With r2SCAN, we obtain for Ti17Al12 (space group I-43m) a Ti 3d orbital occupancy per atom of 2.9, a normalized first moment of the occupied Ti 3d projected density of states about EF of -1.31 eV, an Al 3p orbital occupancy per atom of 2.5 and a normalized first moment of the occupied Al 3p projected density of states about EF of -2.98 eV.
With r2SCAN, we obtain for Al12La4Pt (space group Im-3m) a La 5d orbital occupancy per atom of 2.7, a normalized first moment of the occupied La 5d projected density of states about EF of -2.34 eV, a La 4f orbital occupancy per atom of 0.1, a normalized first moment of the occupied La 4f projected density of states about EF of -1.42 eV, a Pt 5d orbital occupancy per atom of 9.0 and a normalized first moment of the occupied Pt 5d projected density of states about EF of -3.98 eV.
With r2SCAN, we obtain for Be2Co3Si (space group P-3m1) a Co 3d orbital occupancy per atom of 8.0, a normalized first moment of the occupied Co 3d projected density of states about EF of -2.00 eV, a Si 3p orbital occupancy per atom of 2.7 and a normalized first moment of the occupied Si 3p projected density of states about EF of -5.13 eV.
Calculations on LaRh5Sn2 (space group Immm) with r2SCAN yield a La 5d orbital occupancy per atom of 2.0, a normalized first moment of the occupied La 5d projected density of states about EF of -2.38 eV, a La 4f orbital occupancy per atom of 0.2, a normalized first moment of the occupied La 4f projected density of states about EF of -1.64 eV, a Rh 4d orbital occupancy per atom of 8.4 and a normalized first moment of the occupied Rh 4d projected density of states about EF of -2.28 eV.
With r2SCAN, we obtain for LaO8TlW2 (space group C2/m) a La 4f orbital occupancy per atom of 0.2, a La 4f-band center vs. VBM (occupied states) of -2.59 eV, a W 5d orbital occupancy per atom of 3.1, a W 5d-band center vs. VBM (occupied states) of -4.58 eV, an O 2p orbital occupancy per atom of 4.8 and an O 2p-band center vs. VBM (occupied states) of -2.85 eV.
Calculations on AlIr2LaSc (space group I-4m2) with r2SCAN yield a La 5d orbital occupancy per atom of 2.0, a normalized first moment of the occupied La 5d projected density of states about EF of -2.86 eV, a La 4f orbital occupancy per atom of 0.2, a normalized first moment of the occupied La 4f projected density of states about EF of -2.23 eV, a Sc 3d orbital occupancy per atom of 1.8 and a normalized first moment of the occupied Sc 3d projected density of states about EF of -2.51 eV.
Calculations on O2SrZn (space group Pna21) with r2SCAN yield a Zn 3d orbital occupancy per atom of 9.9, a Zn 3d-band center vs. VBM (occupied states) of -4.31 eV, an O 2p orbital occupancy per atom of 5.4 and an O 2p-band center vs. VBM (occupied states) of -1.67 eV.
With r2SCAN, we obtain for Zr3NiPt2Zn2Al (space group Amm2) a Zn 3d orbital occupancy per atom of 9.9, a normalized first moment of the occupied Zn 3d projected density of states about EF of -7.22 eV, an Al 3p orbital occupancy per atom of 2.6 and a normalized first moment of the occupied Al 3p projected density of states about EF of -3.13 eV.
With r2SCAN, we obtain for Ba3CaAu4 (space group P4/mmm) a Ba 5p orbital occupancy per atom of 6.0, a normalized first moment of the occupied Ba 5p projected density of states about EF of -14.34 eV, an Au 5d orbital occupancy per atom of 9.8 and a normalized first moment of the occupied Au 5d projected density of states about EF of -4.62 eV.
Calculations on C13H13CuKN2O3S (space group P-1) with r²SCAN+rVV10 yield a K 3p orbital occupancy per atom of 6.0, a K 3p-band center vs. VBM (occupied states) of -12.47 eV, a Cu 3d orbital occupancy per atom of 9.3, a Cu 3d-band center vs. VBM (occupied states) of -2.45 eV, a C 2p orbital occupancy per atom of 2.7 and a C 2p-band center vs. VBM (occupied states) of -5.19 eV.
Calculations on La6Pd2Ru (space group P21/c) with r2SCAN yield a La 5d orbital occupancy per atom of 2.1, a normalized first moment of the occupied La 5d projected density of states about EF of -1.56 eV, a La 4f orbital occupancy per atom of 0.1, a normalized first moment of the occupied La 4f projected density of states about EF of -1.82 eV, a Ru 4d orbital occupancy per atom of 7.4 and a normalized first moment of the occupied Ru 4d projected density of states about EF of -2.34 eV.
With r2SCAN, we obtain for Cr3Li2N6Pa (space group C2/m) a N 2p orbital occupancy per atom of 4.0 and a normalized first moment of the occupied N 2p projected density of states about EF of -3.45 eV.
With r2SCAN, we obtain for BiNbSn (space group Fddd) a Bi 6s orbital occupancy per atom of 1.7, a normalized first moment of the occupied Bi 6s projected density of states about EF of -11.45 eV, a Bi 6p orbital occupancy per atom of 3.1 and a normalized first moment of the occupied Bi 6p projected density of states about EF of -3.38 eV.
With r2SCAN, we obtain for Y3Ir8Zn (space group R3m) an Y 4d orbital occupancy per atom of 2.2, a normalized first moment of the occupied Y 4d projected density of states about EF of -3.01 eV, an Ir 5d orbital occupancy per atom of 8.0, a normalized first moment of the occupied Ir 5d projected density of states about EF of -3.04 eV, a Zn 3d orbital occupancy per atom of 10 and a normalized first moment of the occupied Zn 3d projected density of states about EF of -7.53 eV.
Calculations on CoO6Pb2Zn (space group R3) with r²SCAN+U yield a Pb 6s orbital occupancy per atom of 1.0, a normalized first moment of the occupied Pb 6s projected density of states about EF of -7.56 eV, a Pb 6p orbital occupancy per atom of 0.9, a normalized first moment of the occupied Pb 6p projected density of states about EF of -4.14 eV, a Zn 3d orbital occupancy per atom of 9.9 and a normalized first moment of the occupied Zn 3d projected density of states about EF of -4.78 eV.
With r2SCAN, we obtain for MoSb4V4 (space group I4/m) a V 3d orbital occupancy per atom of 4.0, a normalized first moment of the occupied V 3d projected density of states about EF of -1.62 eV, a Mo 4d orbital occupancy per atom of 5.4, a normalized first moment of the occupied Mo 4d projected density of states about EF of -2.40 eV, a Sb 5s orbital occupancy per atom of 1.7 and a normalized first moment of the occupied Sb 5s projected density of states about EF of -9.58 eV.
Calculations on C16H10ClCuN5O (space group P-1) with r²SCAN+rVV10 yield a N 2p orbital occupancy per atom of 3.3, a N 2p-band center vs. VBM (occupied states) of -4.97 eV, a H 1s orbital occupancy per atom of 0.7, a H 1s-band center vs. VBM (occupied states) of -6.44 eV, a Cl 3p orbital occupancy per atom of 5.1 and a Cl 3p-band center vs. VBM (occupied states) of -4.01 eV.
With r²SCAN+rVV10, we obtain for I4LiO12Tl (space group P-1) an O 2p orbital occupancy per atom of 4.9 and an O 2p-band center vs. VBM (occupied states) of -2.33 eV.
Calculations on AlF6KMn (space group Pnma) with r²SCAN+U yield a K 3p orbital occupancy per atom of 6.0, a K 3p-band center vs. VBM (occupied states) of -12.24 eV, a Mn 3d orbital occupancy per atom of 5.1, a Mn 3d-band center vs. VBM (occupied states) of -1.78 eV, an Al 3p orbital occupancy per atom of 0.5 and an Al 3p-band center vs. VBM (occupied states) of -6.12 eV.
With r²SCAN+U, we obtain for La4Co3O10 (space group Fmm2) a La 5d orbital occupancy per atom of 1.1, a normalized first moment of the occupied La 5d projected density of states about EF of -3.93 eV, a La 4f orbital occupancy per atom of 0.2, a normalized first moment of the occupied La 4f projected density of states about EF of -2.98 eV, a Co 3d orbital occupancy per atom of 7.1 and a normalized first moment of the occupied Co 3d projected density of states about EF of -3.62 eV.
With r²SCAN+rVV10, we obtain for CeGeKS4 (space group P21) a K 3p orbital occupancy per atom of 6.0, a K 3p-band center vs. VBM (occupied states) of -14.22 eV, a Ce 5d orbital occupancy per atom of 1.7, a Ce 4f orbital occupancy per atom of 1.2, a Ce 4f-band center vs. VBM (occupied states) of -0.30 eV and a Ge 4s orbital occupancy per atom of 1.1.
With r²SCAN+U+rVV10, we obtain for NaLiMn2Br6 (space group R3) a Mn 3d orbital occupancy per atom of 5.2, a Mn 3d-band center vs. VBM (occupied states) of -3.02 eV, a Br 4p orbital occupancy per atom of 5.7 and a Br 4p-band center vs. VBM (occupied states) of -1.63 eV.
Calculations on AuIn6Sn2 (space group P-62m) with r2SCAN yield an Au 5d orbital occupancy per atom of 9.6, a normalized first moment of the occupied Au 5d projected density of states about EF of -5.27 eV, an In 5s orbital occupancy per atom of 1.4, a normalized first moment of the occupied In 5s projected density of states about EF of -4.66 eV, an In 5p orbital occupancy per atom of 1.7 and a normalized first moment of the occupied In 5p projected density of states about EF of -3.85 eV.
With r2SCAN, we obtain for FeGaNNi2 (space group P4/mmm) a Fe 3d orbital occupancy per atom of 6.7, a normalized first moment of the occupied Fe 3d projected density of states about EF of -2.90 eV, a Ni 3d orbital occupancy per atom of 8.8, a normalized first moment of the occupied Ni 3d projected density of states about EF of -2.28 eV, a Ga 4s orbital occupancy per atom of 1.3 and a normalized first moment of the occupied Ga 4s projected density of states about EF of -7.90 eV.
With r2SCAN, we obtain for C2InNb4Sn (space group P-6m2) a Sn 5s orbital occupancy per atom of 1.3, a normalized first moment of the occupied Sn 5s projected density of states about EF of -8.09 eV, a Sn 5p orbital occupancy per atom of 2.7, a normalized first moment of the occupied Sn 5p projected density of states about EF of -3.82 eV, a C 2p orbital occupancy per atom of 3.1 and a normalized first moment of the occupied C 2p projected density of states about EF of -4.73 eV.
Calculations on BaCoGe2Ni (space group I-4m2) with r2SCAN yield a Ge 4s orbital occupancy per atom of 1.6, a normalized first moment of the occupied Ge 4s projected density of states about EF of -8.82 eV, a Ge 4p orbital occupancy per atom of 3.3 and a normalized first moment of the occupied Ge 4p projected density of states about EF of -2.92 eV.
Calculations on ZnRe2O8·4H2O (space group P-1) with r²SCAN+rVV10 yield a H 1s orbital occupancy per atom of 0.3 and a H 1s-band center vs. VBM (occupied states) of -6.61 eV.
With r²SCAN+rVV10, we obtain for AuN5O14 (space group P21/c) an Au 5d orbital occupancy per atom of 8.9, an Au 5d-band center vs. VBM (occupied states) of -3.30 eV, a N 2p orbital occupancy per atom of 1.9, a N 2p-band center vs. VBM (occupied states) of -8.41 eV, an O 2p orbital occupancy per atom of 4.3 and an O 2p-band center vs. VBM (occupied states) of -3.66 eV.
Calculations on Al2CdO6Te (space group C2/c) with r2SCAN yield a Te 5p orbital occupancy per atom of 1.8, a Te 5p-band center vs. VBM (occupied states) of -4.65 eV, an O 2p orbital occupancy per atom of 5.2 and an O 2p-band center vs. VBM (occupied states) of -2.76 eV.
With r²SCAN+U+rVV10, we obtain for AgCl5FeK (space group C2/c) a K 3p orbital occupancy per atom of 6.0, a K 3p-band center vs. VBM (occupied states) of -12.93 eV, an Ag 4d orbital occupancy per atom of 9.8, an Ag 4d-band center vs. VBM (occupied states) of -2.14 eV, a Fe 3d orbital occupancy per atom of 5.8 and a Fe 3d-band center vs. VBM (occupied states) of -6.77 eV.
Calculations on HfVRh4Zn2 (space group P4/mmm) with r2SCAN yield a Hf 5d orbital occupancy per atom of 3.0, a normalized first moment of the occupied Hf 5d projected density of states about EF of -3.43 eV, a V 3d orbital occupancy per atom of 3.8, a normalized first moment of the occupied V 3d projected density of states about EF of -2.71 eV, a Rh 4d orbital occupancy per atom of 8.4 and a normalized first moment of the occupied Rh 4d projected density of states about EF of -3.14 eV.
Calculations on Al2CaI8 (space group C2/m) with r²SCAN+rVV10 yield an Al 3p orbital occupancy per atom of 1.8, an I 5p orbital occupancy per atom of 5.3 and an I 5p-band center vs. VBM (occupied states) of -1.45 eV.